DFT results

When the aqueous cleavage of the Zr-N bond of ZrF3-NH2 (a cluster model of the oxidised surface of a nitride of Zr) by acid hydrolysis with H3O⁺ (3 further explicit waters, etchant at 1 mol/L, hydrolysis) is calculated with PBE0-D3(BJ)/SMD//B3LYP-D4 (remark: this method missed its lab check; the metal has fewer neighbors than in many solids, so may react far more easily than its film; the metal may hold too few waters; ωB97M-V's barriers on metals are below measured ones), the Gibbs energy of activation at 25 °C taken as the largest increase from the reactants or any preceding minimum is 51.7 kJ/mol and the decadic logarithm of the Eyring–Polanyi rate per bond in s⁻¹ at 25 °C with etchant at 1 mol dm⁻³ is 3.7.